DFT results

PET-MAD-S 1.6 (machine-learned potential) predicts that the Ir2B3(100) surface in #12 (t_film = 10.5 Å) has an E_surf of 1.39 J m-2.
DFT (LDA) gives a sheet of In4Te2SeS in Pm (1 layer) an E_vac − E_CBM of 4.61 eV.
DFT-PBEsol predicts that a neutral Ga-on-Mn antisite defect in L10-ordered MnGa (supercell size: 32 atoms, chemical potential limit: Ga-rich) has a formation enthalpy of 0.45 eV.
DFT (r2SCAN) predicts that a neutral Ga-on-P antisite defect (site 3 of 4) in ordered Ga0.4Al0.6P0.8As0.2 in #8 (supercell of 30 atoms) (remark: doubtful: the moment doesn't fit the electron count, so bands are partly filled on this k-mesh) has a cell spin magnetic moment of 1.745 Bohr magnetons and a maximum local spin moment of 0.256 Bohr magnetons.
hybrid DFT (HSE06) predicts that the Mg6SiSnGe(100) surface in #44 (t_film = 9.2 Å) has a valence band maximum below the vacuum level of 4.02 eV.
optB88-vdW predicts that the ordered Cd0.5Hg0.5Te(11-20) surface in #156 (t_film = 6.8 Å) (remark: doubtful: it includes the strain energy of another functional's geometry) has an E_surf of 0.25 J m-2.
optB88-vdW gives an Al substitutional on Ge in tantalum digermanide in #153 (1-in-18 replacement) (remark: doubtful: it includes the strain energy of another functional's geometry) a ΔE_sub of -0.53 eV.
DFT-PBEsol gives Si substituting for Sb (next to 3 Al and 1 In) in In4AlP3Sb2 in Cm (1 in 6) a ΔE_sub of 0.97 eV.
DFT (r2SCAN) predicts that LiCaHSiO4 in #4 (remark: doubtful: it includes the strain energy of another functional's geometry) has a formation energy per atom of -2.69 eV atom⁻¹.
HSE06@PBE predicts that the (001) surface of ZnSnO3 in C2/m (17.6 Å film) has an E_vac − E_CBM of 6.12 eV.
DFT-PBE gives Ga3AsSb2 in P3m1 (remark: doubtful) a D(E) averaged from about 0.2 eV below to about 0.2 eV above E_F of 0.035 states/eV per atom.
PET-MAD-S 1.6 (machine-learned potential) predicts that a neutral Se vacancy (site 4 of 4) in ordered W0.75Mo0.25Se2 in #25 (24-atom supercell, elemental reference states) (remark: doubtful: it includes the strain energy of another functional's geometry) has a formation enthalpy of 3.29 eV.
DFT (LDA) predicts that the neutral Al self-interstitial in ordered MgAl0.5In0.5 in #10 (32-atom supercell, elemental reference states) (remark: doubtful: it includes the strain energy of another functional's geometry) has a formation enthalpy of 0.82 eV.
DFT (r2SCAN) gives the Al2NP(11-20) surface in #156 (t_film = 3.5 Å) a valence band maximum below the vacuum level of 5.97 eV.
DFT-PBE predicts that a 2D form of ordered W0.5Mo0.5S2 has an E_vac − E_F of 5.71 eV.
DFT-PBE gives a (110)-oriented slab of IrCuAl2 (about 8 Å thick, with cobalt in place of the outermost aluminum) a D(E) averaged from about 0.2 eV below to about 0.2 eV above E_F of 0.965 states/eV per atom, a spin polarisation of the electronic states near the Fermi level of -36.81 % and a maximum local spin moment of 1.718 Bohr magnetons.
DFT-PBEsol predicts that ordered PdCd1.5Hg0.5Al in #6 has an average bond length from Cd to its 10 closest atoms of 2.961 angstrom and an average bond length from Hg to its 10 closest atoms of 2.934 angstrom.
DFT-PBEsol predicts that the ordered Sc0.5Al0.5N(11-20) surface in #166 (t_film = 7.6 Å) has an E_surf of 2.88 J m-2.
PET-MAD-S 1.6+D3(BJ) (machine-learned potential) gives Zr2TiSnN4Cl4 in Fmm2 a mean atomic volume of 19.2 Å³/atom.
DFT (r2SCAN) predicts that TiVMo6N8 in #164 (remark: doubtful: it includes the strain energy of another functional's geometry) has an E_mix (ref. TiMo3N4 and VMo3N4, both P63/mmc) of -0.307 meV/atom.
DFT (r2SCAN) gives LiMg5 in #189 (remark: doubtful: it includes the strain energy of another functional's geometry) a formation energy per atom of -0.02 eV atom⁻¹.
DFT-PBEsol predicts that ordered Mg0.5Hg0.5S in #123 has a D(E) averaged from about 0.2 eV below to about 0.2 eV above E_F of 0.228 states/eV per atom and a Fermi velocity averaged over the Fermi surface of 5.450 10⁵ m/s.
DFT-PBEsol gives HfGeSi2O8 in C222 (remark: doubtful) a harmonic mean of the directional hole effective masses of 2.908 m₀.
MACE-MPA-0 (machine-learned potential) predicts that CsScMoWO8 in #156 has a VRH shear modulus G of 16.23 GPa, a Young's modulus (Voigt–Reuss–Hill average) of 39.18 GPa, a maximum zone-centre vibrational frequency of the computational cell of 949.4 cm-1, an E_mix (ref. CsScMo2O8 and CsScW2O8, both P-3m1) of -0.356 meV/atom, a Poisson's ratio (Hill) of 0.207 and a longitudinal sound speed in the polycrystalline material of 3.429 km s⁻¹.
DFT-PBE gives the barium carbonate(11-20) surface in #160 (t_film = 10.8 Å) an E_surf of 0.44 J m-2.
DFT (r2SCAN) predicts that a 2D form of Pb2SeSO6 has a formation energy per atom of -1.13 eV atom⁻¹.
DFT-PBE predicts that the (11-20) surface of Ge3Si2C3 in P3m1 (6.6 Å film) has a mean NN distance of 1.920 angstrom, a slab thickness between the outermost nuclei of 7.051 angstrom and a shortest interatomic distance d_min of 1.366 angstrom.
DFT-PBE predicts that a neutral Te vacancy (next to 1 Bi and 2 Sb) in a sheet of BiSbSeTe2 (supercell of 20 atoms) (remark: doubtful) has an E_vac − E_CBM of 4.38 eV.
DFT-PBEsol predicts that the Li2AuGa(110) surface in #216 (t_film = 4.4 Å) has a mean NN distance of 2.575 angstrom, a slab thickness between the outermost nuclei of 3.003 angstrom and a shortest interatomic distance d_min of 2.515 angstrom.
HSE06@PBE gives phenacite-type germanium(IV) nitride a calculated bandgap energy of 3.61 eV.
vdW-DF-cx predicts that a neutral Sn-on-Pt antisite defect in SnPtSSe3 in #156 (supercell of 24 atoms) has a D(E) averaged from about 0.4 eV below to about 0.4 eV above E_F of 0.148 states/eV per atom.
DFT-PBEsol predicts that the tetragonal rutile vanadium dioxide(100) surface (t_film = 11.3 Å) has a D(E) averaged from about 0.2 eV below to about 0.2 eV above E_F of 0.466 states/eV per atom, a spin polarisation of the electronic states near the Fermi level of 84.83 % and a maximum local spin moment of 1.243 Bohr magnetons.